Relaxed structures from a DFT study of these cases:
- HfCl4 adsorbed on a full inhibitor layer of aniline (bound by aniline → C6H6N* + H*; 1.7 per nm²) on bare amorphous HfO2
- the reaction [C6H7N]* + HfCl4 → [C6H7N]·HfCl4* at a full inhibitor layer of aniline (bound by aniline → C6H6N* + H*; 1.7 per nm²) on bare amorphous HfO2
- HfCl4 adsorbed on a full inhibitor layer of aniline (bound by aniline → C6H6N* + H*; 1.7 per nm²), less one molecule per cell, on bare amorphous HfO2
- the reaction [C6H5N]H* + HfCl4 → [C6H5N]HfCl3* + HCl at a full inhibitor layer of aniline (bound by aniline → C6H6N* + H*; 1.7 per nm²), less one molecule per cell, on bare amorphous HfO2

They can include metastable forms and reference structures, such as a clean host or a free molecule. Learned potentials proposed many of the starting structures, and made any amorphous part.

A slab (C12Cl4H20Hf29N2O59), relaxed in r2SCAN+rVV10 with the first 49 atoms held:
126
Lattice="11.0452 0 0 -0.3012 10.8186 0 0 0 30" pbc="T T F"
H 3.936 6.808 6
O 4.147 7.473 6.655
H 0.503 1.544 7.021
H 2.618 3.776 7.005
O 1.034 0.885 7.479
O 1.971 3.436 7.627
H 6.892 8.544 7.691
O 1.544 9.102 7.87
O 9.528 8.735 8.066
Hf 3.057 7.979 8.209
H 4.377 10.627 8.22
O 2.018 6.307 8.3
O 4.565 9.685 8.312
O 6.901 8.257 8.61
Hf -0.088 9.996 8.559
O 10.165 4.413 8.75
Hf 2.333 1.742 8.914
O 4.261 1.958 8.916
Hf 1.026 4.792 8.981
H 6.879 6.044 8.958
O 9.872 0.572 9.287
O 6.962 5.309 9.578
O 7.571 2.533 9.751
Hf 8.725 8.243 9.782
O 1.72 0.124 9.932
Hf 5.617 9.168 10.042
O 1.548 3.061 10.13
Hf 8.717 4.309 10.109
O 3.958 7.954 10.117
Hf 5.618 2.347 10.356
O 9.403 6.454 10.389
O 10.53 9.066 10.431
O 5.564 0.263 10.567
Hf 8.797 1.012 10.78
O 7.66 9.826 10.836
O 0.983 5.385 10.872
O 5.046 4.194 10.951
O 6.887 7.56 10.973
O 9.74 2.813 11.216
Hf 6.206 5.764 11.69
O 1.466 8.172 11.661
Hf 0.733 10.249 11.7
Hf -0.152 6.857 11.828
Hf 0.517 3.438 11.92
O 7.726 4.499 11.956
O 4.279 2.079 12.061
O 6.846 1.814 12.203
Hf 3.387 7.977 12.179
O 5.192 9.052 12.168
O 9.95 0.192 12.285
O 4.183 6.135 12.344
O 0.999 1.499 12.369
O 10.276 5.04 12.602
O 2.811 10.191 12.568
Hf 5.155 0.297 12.662
Hf 3.956 3.952 12.725
O 9.431 8.112 12.762
Hf 7.397 8.714 12.751
O 2.006 4.163 13.152
O 6.85 6.865 13.448
Hf 7.448 3.134 13.622
O 6.678 10.452 13.596
O 5.718 4.39 13.663
O 0.466 9.909 13.71
O 0.425 6.863 13.921
Hf 10.757 1.053 14.015
O -0.071 3.13 14.211
O 2.951 8.067 14.195
O 8.759 1.688 14.385
O 3.737 2.868 14.543
O 4.434 0.181 14.568
Hf 10.272 5.147 14.582
Hf 10.241 8.544 14.732
Hf 2.248 10.091 14.748
O 8.259 4.742 14.791
O 8.054 8.72 14.842
O 1.563 1.192 15.075
O 6.262 2.372 15.138
Hf 1.869 3.286 15.093
Hf 7.72 10.796 15.264
Hf 7.49 6.66 15.354
Hf 2.035 6.772 15.436
O 9.733 10.467 15.412
O 3.361 5.172 15.474
O 9.519 6.795 15.589
Hf 5.034 4.053 15.724
O 0.862 5.065 15.753
Cl 5.335 8.3 15.771
O 1.028 8.604 15.847
Hf 5.075 1.046 16.267
O 6.069 5.644 16.497
O 6.757 0.195 16.737
O 3.102 10.562 16.744
O 4.549 2.748 17.142
N 1.534 2.988 17.399
H 3.007 8.225 17.413
N 3.048 7.205 17.486
H 2.671 10.414 17.59
H 0.37 0.605 17.682
H 2.142 2.241 17.726
C 0.152 2.741 17.726
C 10.738 1.435 17.847
H 1.841 3.85 17.848
H 10.683 4.83 17.837
C 10.318 3.813 17.9
Hf 5.277 7.024 17.906
Cl 7.751 7.606 17.882
C 9.403 1.201 18.158
C 8.983 3.567 18.197
H 9.05 0.182 18.28
C 8.521 2.263 18.33
H 8.308 4.403 18.347
H 0.927 8.644 18.268
C 2.082 6.846 18.487
H 7.484 2.072 18.574
C 1.024 7.707 18.804
H 3.014 4.972 18.971
C 2.168 5.624 19.158
Cl 4.959 8.942 19.299
Cl 5.464 5.336 19.544
C 0.085 7.35 19.763
H 10.314 8.028 19.983
C 1.233 5.28 20.127
C 0.183 6.137 20.433
H 1.331 4.334 20.648
H 10.496 5.863 21.181

A slab (C12H20Hf28N2O59), relaxed in r2SCAN+rVV10 with the first 49 atoms held:
121
Lattice="11.0452 0 0 -0.3012 10.8186 0 0 0 27.5" pbc="T T F"
H 3.936 6.808 6
O 4.147 7.473 6.655
H 0.503 1.544 7.021
H 2.618 3.776 7.005
O 1.034 0.885 7.479
O 1.971 3.436 7.627
H 6.892 8.544 7.691
O 1.544 9.102 7.869
O 9.528 8.735 8.066
Hf 3.057 7.979 8.209
H 4.377 10.627 8.22
O 2.018 6.307 8.3
O 4.565 9.685 8.312
O 6.901 8.257 8.61
Hf -0.088 9.996 8.559
O 10.165 4.413 8.75
Hf 2.333 1.742 8.914
O 4.261 1.958 8.916
Hf 1.026 4.792 8.981
H 6.879 6.044 8.958
O 9.872 0.572 9.287
O 6.962 5.309 9.578
O 7.571 2.533 9.751
Hf 8.725 8.243 9.782
O 1.72 0.124 9.932
Hf 5.617 9.168 10.042
O 1.548 3.061 10.13
Hf 8.717 4.309 10.109
O 3.958 7.954 10.117
Hf 5.618 2.347 10.356
O 9.403 6.454 10.389
O 10.53 9.066 10.431
O 5.564 0.263 10.567
Hf 8.797 1.012 10.78
O 7.66 9.826 10.836
O 0.983 5.385 10.872
O 5.046 4.194 10.951
O 6.887 7.56 10.973
O 9.74 2.813 11.215
Hf 6.206 5.764 11.69
O 1.466 8.172 11.661
Hf 0.733 10.249 11.7
Hf -0.152 6.857 11.828
Hf 0.517 3.438 11.92
O 7.726 4.499 11.956
O 4.279 2.079 12.061
O 6.846 1.814 12.203
Hf 3.387 7.977 12.179
O 5.192 9.052 12.168
O 9.934 0.181 12.28
O 4.164 6.127 12.337
O 0.984 1.489 12.366
O 2.808 10.19 12.539
Hf 5.139 0.293 12.647
O 10.313 5.047 12.602
Hf 3.99 3.953 12.765
O 9.396 8.078 12.824
Hf 7.379 8.714 12.752
O 2.035 4.103 13.168
O 6.757 6.886 13.418
Hf 7.469 3.115 13.614
O 6.667 10.443 13.593
O 5.758 4.409 13.674
O 0.455 9.912 13.698
O 0.46 6.874 13.933
Hf 10.736 1.033 14.004
O -0.071 3.114 14.197
O 3.074 8.155 14.255
O 8.755 1.654 14.382
O 4.417 0.263 14.529
Hf 10.398 5.152 14.584
O 3.786 2.926 14.654
O 8.401 4.709 14.669
Hf 2.269 10.077 14.74
Hf 10.267 8.539 14.776
O 7.926 8.659 14.944
O 1.539 1.18 15.083
Hf 1.877 3.202 15.1
O 6.325 2.439 15.167
Hf 7.592 6.52 15.196
Hf 7.677 10.775 15.267
O 3.55 5.401 15.448
O 9.689 10.433 15.402
Hf 2.104 6.788 15.484
O 0.987 4.998 15.73
O 9.58 6.772 15.677
Hf 5.116 4.222 15.799
O 1.006 8.685 15.808
Hf 5.052 1.17 16.217
O 6.355 5.697 16.405
O 6.651 0.135 16.694
O 3.124 10.622 16.722
O 4.676 2.858 17.191
N 1.716 2.983 17.455
N 2.28 7.154 17.543
H 2.941 10.053 17.475
H 0.496 0.622 17.657
C 10.876 1.464 17.815
H 2.302 2.215 17.772
C 0.327 2.762 17.759
H 1.514 7.773 17.792
H 2.071 3.833 17.898
C 10.509 3.847 17.927
H 10.908 4.852 17.905
C 9.52 1.258 18.046
H 4.595 5.934 17.966
H 9.142 0.244 18.127
C 9.152 3.628 18.128
C 8.65 2.332 18.188
H 8.484 4.474 18.244
H 7.594 2.159 18.35
C 2.579 6.298 18.596
C 3.827 5.664 18.682
C 1.641 6.026 19.611
H 0.675 6.523 19.58
H 5.07 4.274 19.723
C 4.102 4.76 19.7
C 1.923 5.126 20.627
C 3.151 4.471 20.673
H 1.174 4.928 21.385
H 3.368 3.763 21.463

A slab (C12Cl4H20Hf29N2O59), relaxed in r2SCAN+rVV10 with the first 49 atoms held:
126
Lattice="11.0452 0 0 -0.3012 10.8186 0 0 0 30" pbc="T T F"
H 3.936 6.808 6
O 4.147 7.473 6.655
H 0.503 1.544 7.021
H 2.618 3.776 7.005
O 1.034 0.885 7.479
O 1.971 3.436 7.627
H 6.892 8.544 7.691
O 1.544 9.102 7.87
O 9.528 8.735 8.066
Hf 3.057 7.979 8.209
H 4.377 10.627 8.22
O 2.018 6.307 8.3
O 4.565 9.685 8.312
O 6.901 8.257 8.61
Hf -0.088 9.996 8.559
O 10.165 4.413 8.75
Hf 2.333 1.742 8.914
O 4.261 1.958 8.916
Hf 1.026 4.792 8.981
H 6.879 6.044 8.958
O 9.872 0.572 9.287
O 6.962 5.309 9.578
O 7.571 2.533 9.751
Hf 8.725 8.243 9.782
O 1.72 0.124 9.932
Hf 5.617 9.168 10.042
O 1.548 3.061 10.13
Hf 8.717 4.309 10.109
O 3.958 7.954 10.117
Hf 5.618 2.347 10.356
O 9.403 6.454 10.389
O 10.53 9.066 10.431
O 5.564 0.263 10.567
Hf 8.797 1.012 10.78
O 7.66 9.826 10.836
O 0.983 5.385 10.872
O 5.046 4.194 10.951
O 6.887 7.56 10.973
O 9.74 2.813 11.216
Hf 6.206 5.764 11.69
O 1.466 8.172 11.661
Hf 0.733 10.249 11.7
Hf -0.152 6.857 11.828
Hf 0.517 3.438 11.92
O 7.726 4.499 11.956
O 4.279 2.079 12.061
O 6.846 1.814 12.203
Hf 3.387 7.977 12.179
O 5.192 9.052 12.168
O 9.949 0.197 12.282
O 4.185 6.134 12.348
O 1.003 1.501 12.37
O 10.272 5.04 12.591
O 2.805 10.186 12.566
Hf 5.17 0.299 12.659
Hf 3.951 3.953 12.723
O 9.427 8.112 12.759
Hf 7.399 8.701 12.757
O 2.001 4.179 13.162
O 6.854 6.855 13.453
Hf 7.438 3.131 13.628
O 6.683 10.445 13.596
O 5.705 4.374 13.684
O 0.454 9.913 13.702
O 0.424 6.863 13.921
Hf 10.753 1.056 14.009
O -0.075 3.131 14.205
O 2.949 8.062 14.206
O 8.76 1.692 14.381
O 3.713 2.889 14.542
O 4.434 0.167 14.555
Hf 10.275 5.151 14.567
Hf 10.235 8.548 14.736
Hf 2.237 10.097 14.727
O 8.272 4.722 14.798
O 8.055 8.715 14.856
O 1.56 1.194 15.076
O 6.255 2.328 15.13
Hf 1.85 3.288 15.103
Hf 7.733 10.79 15.261
Hf 7.495 6.63 15.371
O 9.736 10.48 15.413
Hf 2.017 6.804 15.464
O 3.359 5.196 15.578
O 9.52 6.79 15.581
Hf 5.002 4.007 15.75
O 0.844 5.053 15.766
Cl 5.367 8.264 15.78
O 0.995 8.622 15.833
Hf 5.106 0.982 16.263
O 6.078 5.575 16.484
O 3.11 10.513 16.723
O 6.797 0.159 16.759
O 4.563 2.65 17.14
H 3.234 8.474 17.174
N 1.722 2.944 17.433
N 3.036 7.5 17.422
H 2.543 10.43 17.496
H 2.46 2.286 17.68
H 10.538 4.421 17.678
C 0.415 2.48 17.831
Hf 5.159 6.906 17.849
C 10.386 3.37 17.892
H 1.972 3.811 17.905
Cl 7.722 7.346 17.925
H 1.031 0.43 18.036
H 1.246 5.638 18.021
C 0.211 1.134 18.108
C 9.124 2.906 18.246
H 8.297 3.607 18.297
C 9.995 0.678 18.467
C 8.925 1.562 18.543
C 2.041 7.575 18.452
C 1.142 6.527 18.631
H 9.552 10.444 18.687
H 7.945 1.2 18.82
Cl 4.387 5.083 19.129
C 1.895 8.716 19.246
H 2.642 9.5 19.199
C 0.099 6.625 19.543
Cl 5.217 8.594 19.523
H 10.446 5.803 19.652
C 0.854 8.813 20.159
C -0.058 7.774 20.306
H 0.761 9.707 20.766
H 10.169 7.856 21.009

A slab (C12Cl4H20Hf29N2O59), relaxed in r2SCAN+rVV10 with the first 49 atoms held:
126
Lattice="11.0452 0 0 -0.3012 10.8186 0 0 0 30" pbc="T T F"
H 3.936 6.808 6
O 4.147 7.473 6.655
H 0.503 1.544 7.021
H 2.618 3.776 7.005
O 1.034 0.885 7.479
O 1.971 3.436 7.627
H 6.892 8.544 7.691
O 1.544 9.102 7.87
O 9.528 8.735 8.066
Hf 3.057 7.979 8.209
H 4.377 10.627 8.22
O 2.018 6.307 8.3
O 4.565 9.685 8.312
O 6.901 8.257 8.61
Hf -0.088 9.996 8.559
O 10.165 4.413 8.75
Hf 2.333 1.742 8.914
O 4.261 1.958 8.916
Hf 1.026 4.792 8.981
H 6.879 6.044 8.958
O 9.872 0.572 9.287
O 6.962 5.309 9.578
O 7.571 2.533 9.751
Hf 8.725 8.243 9.782
O 1.72 0.124 9.932
Hf 5.617 9.168 10.042
O 1.548 3.061 10.13
Hf 8.717 4.309 10.109
O 3.958 7.954 10.117
Hf 5.618 2.347 10.356
O 9.403 6.454 10.389
O 10.53 9.066 10.431
O 5.564 0.263 10.567
Hf 8.797 1.012 10.78
O 7.66 9.826 10.836
O 0.983 5.385 10.872
O 5.046 4.194 10.951
O 6.887 7.56 10.973
O 9.74 2.813 11.216
Hf 6.206 5.764 11.69
O 1.466 8.172 11.661
Hf 0.733 10.249 11.7
Hf -0.152 6.857 11.828
Hf 0.517 3.438 11.92
O 7.726 4.499 11.956
O 4.279 2.079 12.061
O 6.846 1.814 12.203
Hf 3.387 7.977 12.179
O 5.192 9.052 12.168
O 9.95 0.192 12.285
O 4.184 6.135 12.344
O 0.999 1.499 12.369
O 10.275 5.039 12.602
O 2.811 10.191 12.568
Hf 5.155 0.297 12.662
Hf 3.956 3.951 12.726
O 9.43 8.113 12.762
Hf 7.397 8.714 12.752
O 2.006 4.163 13.152
O 6.851 6.865 13.448
Hf 7.447 3.133 13.622
O 6.678 10.452 13.596
O 5.718 4.389 13.662
O 0.467 9.908 13.71
O 0.424 6.863 13.92
Hf 10.757 1.053 14.015
O -0.071 3.13 14.211
O 2.95 8.068 14.194
O 8.76 1.688 14.385
O 3.738 2.867 14.543
O 4.433 0.183 14.568
Hf 10.271 5.147 14.582
Hf 10.241 8.543 14.731
Hf 2.248 10.091 14.749
O 8.258 4.742 14.791
O 8.054 8.72 14.842
O 1.563 1.191 15.075
O 6.263 2.371 15.138
Hf 1.87 3.287 15.092
Hf 7.719 10.796 15.265
Hf 7.49 6.66 15.354
Hf 2.036 6.771 15.435
O 9.733 10.466 15.412
O 3.362 5.171 15.469
O 9.519 6.795 15.59
Hf 5.034 4.053 15.724
O 0.863 5.065 15.75
Cl 5.334 8.3 15.768
O 1.028 8.603 15.849
Hf 5.074 1.047 16.268
O 6.069 5.646 16.5
O 6.755 0.194 16.737
O 3.1 10.564 16.744
O 4.55 2.751 17.142
N 1.529 2.982 17.395
H 2.996 8.214 17.422
N 3.048 7.194 17.486
H 2.679 10.403 17.592
H 0.349 0.608 17.674
H 2.127 2.227 17.718
C 0.143 2.746 17.717
C 10.72 1.443 17.837
H 10.689 4.838 17.833
H 1.844 3.839 17.851
C 10.317 3.823 17.892
Hf 5.28 7.029 17.906
Cl 7.751 7.617 17.879
C 9.383 1.217 18.145
C 8.979 3.586 18.187
H 9.024 0.2 18.268
C 8.508 2.285 18.316
H 8.31 4.426 18.34
H 0.904 8.597 18.276
C 2.087 6.817 18.486
H 7.47 2.101 18.559
C 1.017 7.66 18.809
H 3.048 4.954 18.959
C 2.195 5.594 19.154
Cl 4.95 8.955 19.288
Cl 5.492 5.357 19.559
C 0.089 7.287 19.772
H 10.309 7.952 19.998
C 1.27 5.234 20.127
C 0.211 6.076 20.442
H 1.386 4.289 20.646
H 10.533 5.791 21.195

A slab (C12H20Hf28N2O59), relaxed in r2SCAN+rVV10 with the first 49 atoms held:
121
Lattice="11.0452 0 0 -0.3012 10.8186 0 0 0 27.5" pbc="T T F"
H 3.936 6.808 6
O 4.147 7.473 6.655
H 0.503 1.544 7.021
H 2.618 3.776 7.005
O 1.034 0.885 7.479
O 1.971 3.436 7.627
H 6.892 8.544 7.691
O 1.544 9.102 7.869
O 9.528 8.735 8.066
Hf 3.057 7.979 8.209
H 4.377 10.627 8.22
O 2.018 6.307 8.3
O 4.565 9.685 8.312
O 6.901 8.257 8.61
Hf -0.088 9.996 8.559
O 10.165 4.413 8.75
Hf 2.333 1.742 8.914
O 4.261 1.958 8.916
Hf 1.026 4.792 8.981
H 6.879 6.044 8.958
O 9.872 0.572 9.287
O 6.962 5.309 9.578
O 7.571 2.533 9.751
Hf 8.725 8.243 9.782
O 1.72 0.124 9.932
Hf 5.617 9.168 10.042
O 1.548 3.061 10.13
Hf 8.717 4.309 10.109
O 3.958 7.954 10.117
Hf 5.618 2.347 10.356
O 9.403 6.454 10.389
O 10.53 9.066 10.431
O 5.564 0.263 10.567
Hf 8.797 1.012 10.78
O 7.66 9.826 10.836
O 0.983 5.385 10.872
O 5.046 4.194 10.951
O 6.887 7.56 10.973
O 9.74 2.813 11.215
Hf 6.206 5.764 11.69
O 1.466 8.172 11.661
Hf 0.733 10.249 11.7
Hf -0.152 6.857 11.828
Hf 0.517 3.438 11.92
O 7.726 4.499 11.956
O 4.279 2.079 12.061
O 6.846 1.814 12.203
Hf 3.387 7.977 12.179
O 5.192 9.052 12.168
O 9.934 0.18 12.279
O 4.164 6.127 12.337
O 0.984 1.488 12.366
O 2.808 10.19 12.539
Hf 5.138 0.292 12.647
O 10.314 5.048 12.603
Hf 3.99 3.953 12.765
O 9.396 8.077 12.823
Hf 7.38 8.714 12.752
O 2.035 4.102 13.167
O 6.757 6.887 13.418
Hf 7.47 3.116 13.613
O 6.666 10.442 13.594
O 5.759 4.41 13.673
O 0.455 9.912 13.699
O 0.461 6.874 13.934
Hf 10.735 1.033 14.004
O -0.072 3.113 14.197
O 3.073 8.156 14.256
O 8.754 1.653 14.381
O 4.414 0.268 14.528
Hf 10.4 5.153 14.585
O 3.786 2.927 14.655
O 8.402 4.709 14.669
Hf 2.268 10.077 14.741
Hf 10.268 8.539 14.777
O 7.929 8.658 14.943
O 1.538 1.179 15.083
Hf 1.876 3.2 15.099
O 6.326 2.441 15.167
Hf 7.594 6.519 15.196
Hf 7.677 10.773 15.266
O 3.554 5.405 15.447
O 9.689 10.433 15.402
Hf 2.105 6.789 15.486
O 0.99 4.996 15.729
O 9.581 6.772 15.677
Hf 5.118 4.225 15.798
O 1.006 8.687 15.809
Hf 5.052 1.174 16.215
O 6.356 5.698 16.406
O 6.651 0.138 16.694
O 3.123 10.626 16.723
O 4.678 2.862 17.19
N 1.721 2.975 17.453
N 2.278 7.153 17.546
H 2.955 10.049 17.473
H 0.477 0.626 17.639
C 10.866 1.473 17.805
H 2.298 2.197 17.762
C 0.33 2.766 17.759
H 1.518 7.78 17.791
H 2.088 3.817 17.902
C 10.524 3.86 17.938
H -0.112 4.86 17.923
C 9.507 1.28 18.034
H 4.578 5.903 17.967
H 9.119 0.27 18.107
C 9.166 3.653 18.14
C 8.649 2.362 18.186
H 7.59 2.199 18.346
H 8.507 4.505 18.265
C 2.571 6.301 18.603
C 3.81 5.65 18.688
C 1.635 6.054 19.626
H 0.678 6.565 19.594
H 5.04 4.255 19.739
C 4.078 4.754 19.715
C 3.132 4.494 20.7
C 1.912 5.164 20.652
H 1.166 4.989 21.418
H 3.345 3.797 21.5

A slab (C12Cl4H20Hf29N2O59), relaxed in r2SCAN+rVV10 with the first 49 atoms held:
126
Lattice="11.0452 0 0 -0.3012 10.8186 0 0 0 30" pbc="T T F"
H 3.936 6.808 6
O 4.147 7.473 6.655
H 0.503 1.544 7.021
H 2.618 3.776 7.005
O 1.034 0.885 7.479
O 1.971 3.436 7.627
H 6.892 8.544 7.691
O 1.544 9.102 7.87
O 9.528 8.735 8.066
Hf 3.057 7.979 8.209
H 4.377 10.627 8.22
O 2.018 6.307 8.3
O 4.565 9.685 8.312
O 6.901 8.257 8.61
Hf -0.088 9.996 8.559
O 10.165 4.413 8.75
Hf 2.333 1.742 8.914
O 4.261 1.958 8.916
Hf 1.026 4.792 8.981
H 6.879 6.044 8.958
O 9.872 0.572 9.287
O 6.962 5.309 9.578
O 7.571 2.533 9.751
Hf 8.725 8.243 9.782
O 1.72 0.124 9.932
Hf 5.617 9.168 10.042
O 1.548 3.061 10.13
Hf 8.717 4.309 10.109
O 3.958 7.954 10.117
Hf 5.618 2.347 10.356
O 9.403 6.454 10.389
O 10.53 9.066 10.431
O 5.564 0.263 10.567
Hf 8.797 1.012 10.78
O 7.66 9.826 10.836
O 0.983 5.385 10.872
O 5.046 4.194 10.951
O 6.887 7.56 10.973
O 9.74 2.813 11.216
Hf 6.206 5.764 11.69
O 1.466 8.172 11.661
Hf 0.733 10.249 11.7
Hf -0.152 6.857 11.828
Hf 0.517 3.438 11.92
O 7.726 4.499 11.956
O 4.279 2.079 12.061
O 6.846 1.814 12.203
Hf 3.387 7.977 12.179
O 5.192 9.052 12.168
O 9.873 0.189 12.324
O 4.172 6.14 12.305
O 0.943 1.474 12.361
O 2.802 10.208 12.539
Hf 5.12 0.29 12.632
O 10.33 5.036 12.626
Hf 7.392 8.726 12.727
Hf 3.985 3.983 12.754
O 9.412 8.074 12.82
O 2.023 4.038 13.176
O 6.783 6.895 13.385
O 6.665 10.437 13.569
Hf 7.393 3.155 13.672
O 5.764 4.443 13.677
O 0.436 9.912 13.698
O 0.478 6.833 13.932
Hf 10.708 1.045 14.025
O 3.084 8.156 14.222
O -0.07 3.092 14.263
O 8.655 1.671 14.454
O 3.896 2.874 14.496
O 4.464 0.219 14.555
Hf 10.441 5.112 14.616
O 8.427 4.688 14.674
Hf 2.254 10.062 14.745
Hf 10.263 8.543 14.781
O 7.95 8.644 14.923
O 1.562 1.175 15.044
Hf 2.013 3.154 15.091
O 3.5 5.389 15.067
Hf 7.618 6.53 15.146
Hf 7.654 10.73 15.253
Hf 2.105 6.818 15.42
O 9.689 10.446 15.426
O 6.216 2.699 15.523
O 9.614 6.759 15.664
Hf 4.983 4.365 15.826
O 1.041 4.921 15.824
O 1.011 8.64 15.778
Hf 4.902 1.193 16.216
O 6.212 5.878 16.241
O 6.545 0.173 16.545
O 3.077 10.545 16.641
O 3.433 2.948 16.815
H 10.458 3.546 17.289
N 2.823 7.155 17.333
H 3.821 6.974 17.421
H 2.611 10.382 17.471
H 1.434 4.868 17.623
H 8.096 3.497 18.002
H 0.283 7.404 18.076
C 10.174 3.965 18.248
C 2.362 7.852 18.442
Cl 4.802 4.753 18.506
Cl 1.275 1.398 18.551
N 1.469 4.63 18.626
C 8.847 3.922 18.66
C 0.987 7.916 18.727
Hf 3.039 2.941 18.845
Cl 4.905 1.289 18.872
C 0.097 4.516 19.083
H 1.889 5.448 19.072
H 4.312 8.467 19.116
C 3.246 8.506 19.318
C 0.52 8.626 19.824
C 8.489 4.412 19.911
H 10.498 8.663 20.015
H 7.456 4.38 20.23
C 10.794 4.992 20.339
C 2.769 9.21 20.415
C 9.468 4.933 20.749
C 1.403 9.281 20.674
H 0.51 5.416 20.984
H 3.471 9.715 21.067
Cl 3.068 3.322 21.178
H 1.036 9.846 21.521
H 9.2 5.309 21.729

A slab (C6H13Hf28NO59), relaxed in r2SCAN+rVV10 with the first 49 atoms held:
107
Lattice="11.0452 0 0 -0.3012 10.8186 0 0 0 30" pbc="T T F"
H 3.936 6.808 6
O 4.147 7.473 6.655
H 0.503 1.544 7.021
H 2.618 3.776 7.005
O 1.034 0.885 7.479
O 1.971 3.436 7.627
H 6.892 8.544 7.691
O 1.544 9.102 7.87
O 9.528 8.735 8.066
Hf 3.057 7.979 8.209
H 4.377 10.627 8.22
O 2.018 6.307 8.3
O 4.565 9.685 8.312
O 6.901 8.257 8.61
Hf -0.088 9.996 8.559
O 10.165 4.413 8.75
Hf 2.333 1.742 8.914
O 4.261 1.958 8.916
Hf 1.026 4.792 8.981
H 6.879 6.044 8.958
O 9.872 0.572 9.287
O 6.962 5.309 9.578
O 7.571 2.533 9.751
Hf 8.725 8.243 9.782
O 1.72 0.124 9.932
Hf 5.617 9.168 10.042
O 1.548 3.061 10.13
Hf 8.717 4.309 10.109
O 3.958 7.954 10.117
Hf 5.618 2.347 10.356
O 9.403 6.454 10.389
O 10.53 9.066 10.431
O 5.564 0.263 10.567
Hf 8.797 1.012 10.78
O 7.66 9.826 10.836
O 0.983 5.385 10.872
O 5.046 4.194 10.951
O 6.887 7.56 10.973
O 9.74 2.813 11.216
Hf 6.206 5.764 11.69
O 1.466 8.172 11.661
Hf 0.733 10.249 11.7
Hf -0.152 6.857 11.828
Hf 0.517 3.438 11.92
O 7.726 4.499 11.956
O 4.279 2.079 12.061
O 6.846 1.814 12.203
Hf 3.387 7.977 12.179
O 5.192 9.052 12.168
O 9.95 0.191 12.284
O 4.169 6.132 12.324
O 0.997 1.495 12.372
O 2.812 10.193 12.55
Hf 5.136 0.292 12.648
O 10.312 5.05 12.61
Hf 4.008 3.957 12.749
Hf 7.387 8.72 12.747
O 9.409 8.095 12.831
O 2.039 4.106 13.148
O 6.77 6.89 13.415
Hf 7.476 3.12 13.614
O 5.77 4.424 13.634
O 6.683 10.451 13.572
O 0.473 9.932 13.728
O 0.45 6.856 13.944
Hf 10.76 1.052 14.025
O -0.059 3.139 14.18
O 3.058 8.128 14.246
O 8.761 1.666 14.398
O 4.464 0.204 14.545
O 3.822 2.853 14.574
Hf 10.387 5.166 14.604
O 8.387 4.722 14.699
Hf 10.267 8.548 14.791
Hf 2.287 10.078 14.77
O 7.92 8.666 14.943
Hf 1.93 3.297 15.017
O 1.544 1.26 15.109
O 6.321 2.5 15.183
Hf 7.564 6.541 15.206
O 3.424 5.236 15.272
Hf 7.673 10.774 15.261
O 9.693 10.448 15.427
Hf 2.105 6.801 15.506
Hf 5.097 4.216 15.741
O 9.564 6.79 15.678
O 0.936 4.949 15.835
O 1.019 8.627 15.827
Hf 5.01 1.198 16.223
O 6.218 5.78 16.352
O 6.66 0.212 16.675
O 3.099 10.68 16.681
O 4.548 2.916 17.126
H 3.895 6.685 17.349
N 2.999 7.167 17.337
H 2.661 10.441 17.512
C 2.993 8.123 18.341
H 0.867 8.437 18.317
H 5.118 8.04 18.654
C 1.806 8.751 18.753
C 4.193 8.523 18.953
C 1.838 9.781 19.687
C 4.215 9.546 19.888
H 0.909 10.258 19.977
H 5.159 9.842 20.329
C 3.04 10.198 20.253
H 3.358 0.183 20.978
